Computed values

At the SevenNet-0 (machine-learned potential) level, InGaSb2 [C222] shows a formation energy of 0.04 eV/atom.
According to revTPSS, a cadmium-on-indium substitution (CdIn) in In2GaAsSb2 [Imm2, #44] (dopant: Cd, 25%) has a calculated gap between filled and empty levels of 0.000 eV.
At the DFT-PBEsol level, a LaYO3(010) slab [P2_1/m, #11] (thickness t = 7.5 Å) shows a surface energy of 1.17 J/m2.
At the DFT (LDA) level, a sulfur-on-carbon substitution (S_C) (next to 2 Cr, 3 Ti and 1 V) in Ti4VCrC4 [P-1, #2] (1 in every 12 substituted) shows a substitution energy of 0.23 eV.